otherwise H-terminated Si(001)-(2×1), reaction PH3(g) → PH2* + H* (dissociative adsorption) at neighbouring atoms of two dimers in one row (bare Si and bare Si), cell cross-section 2.36 nm² parallel to the surface by r²SCAN+rVV10 -> R(P-Si) in the transition-state geometry, new bond 2.26 Å, R(H-Si) in the transition-state geometry, new bond 2.10 Å, TS bond length of the P–H bond that is cleaved 1.56 Å, lower bound on ν_imag at the transition state 343 cm^-1